tetragonal As₂NiSrTa (space group I4̄m2, tetragonal) by HSE06 hybrid DFT → D(E) averaged from about 0.2 eV below to about 0.2 eV above EF 0.530 states/eV per atom
tetragonal Al₈Au (space group I4/mmm, tetragonal), -0.75% biaxial strain in the (100) plane by DFT (PBEsol) → D(E) averaged from about 0.2 eV below to about 0.2 eV above EF 0.333 states/eV per atom, strain energy per atom 1.008 meV/atom, direction-averaged in-plane stress σip (positive for tension) -1.412 GPa
rhombohedral Au₂Ga₂Mg₂Ti (space group R3̄m, rhombohedral) by DFT (PBEsol) → D(E) averaged from about 0.2 eV below to about 0.2 eV above EF 0.543 states/eV per atom
Fe2Co (space group Cmcm) by r2SCAN meta-GGA → D(E) averaged from about 0.2 eV below to about 0.2 eV above EF 0.371 states/eV per atom, spin polarization near the Fermi level -33.22 %, maximum local spin moment 2.877 μ_B, orbital magnetic moment μL of the most magnetic species 0.042 μ_B